Simulation summary

Q: What does HSE06 ΔSCF on r2SCAN+rVV10 geometries give for a surface O atom (bonded to 2 Hf, and to Hf of the adsorbate; 0.6 Å below the adsorbate-free surface's top heavy atom) beside the adsorbed product of the step O-H* + HfI4 → O-HfI3* + HI on hydroxylated m-HfO2(-111) slab with 2.3 singly coordinated and 2.3 bridge-bonded OH groups per nm² of surface (at a coverage of 0.76/nm²) (remark: its lab check passed, but had no case like this; the product may have lower forms)?
A: The BE(O 1s) relative to E_vac of the surface prior to adsorption (single-line experimental calibration) is 535.38 eV and the O 1s CLS relative to the substrate component is 0.18 eV.